DFT results

We ran r2SCAN+SOC on a sheet of SiF4 and found that its E_vac − E_VBM is 11.24 eV.
When a sheet of CdMgCl4 (on the lattice of MgZnCl4) is calculated with GGA-PBE, the E_vac − E_VBM is 7.80 eV.
We ran MS2 on a sheet of BiSb3Se6 and found that its E_vac − E_VBM is 5.56 eV.
We ran PBEsol+D3(BJ) on a sheet of As2O3 and found that its E_vac − E_VBM is 6.19 eV.
We ran r²SCAN on a sheet of InGaSe2 (+1.5% biaxial strain in its plane) (remark: doubtful) and found that its E_vac − E_VBM is 6.17 eV.
We ran GGA-PBEsol on a sheet of Mg2Cd2I5Cl3 (+1% biaxial strain in its plane) and found that its E_vac − E_VBM is 6.18 eV.
When a sheet of Zr2S3Se is calculated with GGA-PBE, the E_vac − E_VBM is 5.93 eV.
We ran GGA-PBE on a sheet of BiAsSeTe2 (on the lattice of BiInSeTe2) (remark: doubtful) and found that its E_vac − E_VBM is 5.36 eV.
We ran r²SCAN on a sheet of InGe2SbS5 (remark: doubtful) and found that its E_vac − E_VBM is 5.43 eV.
We ran GGA-PBE on a sheet of ZnPbSe2 (+3% biaxial strain in its plane) (remark: doubtful) and found that its E_vac − E_VBM is 6.06 eV.
We ran DFT-LDA on a sheet of ReVS4 (+4.5% uniaxial strain along a shortest lattice vector) and found that its E_vac − E_VBM is 5.86 eV.
We ran HSE03 on a sheet of TaLuS2Se2 (remark: doubtful) and found that its E_vac − E_VBM is 6.35 eV.
When a sheet of In2SeS is calculated with AM05 (remark: doubtful), the E_vac − E_VBM is 5.96 eV.
We ran WC on a sheet of PbO and found that its E_vac − E_VBM is 4.72 eV.
We ran LAK on a sheet of Ge2SSe (remark: doubtful) and found that its E_vac − E_VBM is 4.25 eV.
We ran rev-vdW-DF2 on a sheet of GeSb2S4 (remark: doubtful) and found that its E_vac − E_VBM is 6.19 eV.
When a sheet of Sb2Se2Te is calculated with GGA-PBEsol (remark: doubtful), the E_vac − E_VBM is 5.41 eV.
When a sheet of MgI2 is calculated with PBE+D3(BJ), the E_vac − E_VBM is 6.34 eV.
We ran GGA-PBE on a sheet of ZrSnS4 (-1% uniaxial strain in its plane, at right angles to a shortest lattice vector) and found that its E_vac − E_VBM is 6.59 eV.
When a sheet of germanium(II) selenide is calculated with GGA-PBE, the E_vac − E_VBM is 4.52 eV.
When a sheet of SnPbO2 (+2% uniaxial strain in its plane, at right angles to a shortest lattice vector) is calculated with MS2, the E_vac − E_VBM is 4.81 eV.
When a sheet of NaSbSeTe (+2.4% uniaxial strain along a shortest lattice vector, other dimensions held) is calculated with r2SCAN+D3(BJ), the E_vac − E_VBM is 4.93 eV.
When a sheet of InGaTe2 is calculated with r2SCAN+D4 (remark: doubtful), the E_vac − E_VBM is 5.65 eV.
We ran GGA-PBE on a sheet of vanadium(IV) selenide (on the lattice of NbSe2) and found that its E_vac − E_VBM is 5.59 eV.
When a sheet of SnGeSe2 (+4.5% biaxial strain in its plane) is calculated with r2SCAN+rVV10, the E_vac − E_VBM is 5.33 eV.
When a sheet of GeS is calculated with GGA-PBE (remark: doubtful: it relaxed to a cell whose proportions differ from the given one's by over 8%), the E_vac − E_VBM is 5.07 eV.
We ran revPBE on a sheet of TiSSe and found that its E_vac − E_VBM is 6.23 eV.
We ran GGA-PBEsol on a sheet of In3GaSe3S and found that its E_vac − E_VBM is 6.06 eV.
We ran GGA-PBE on a sheet of Ga2In2SeSTe2 (remark: doubtful) and found that its E_vac − E_VBM is 5.42 eV.
When a sheet of GeSnSe4 is calculated with GGA-PBEsol, the E_vac − E_VBM is 5.73 eV.
When a sheet of MoSeTe (+1% biaxial strain in its plane) is calculated with LAK (remark: doubtful), the E_vac − E_VBM is 5.73 eV.
When a sheet of antimony monophosphide (+1.5% biaxial strain in its plane) is calculated with r2SCAN+D3(BJ) (remark: doubtful), the E_vac − E_VBM is 4.63 eV.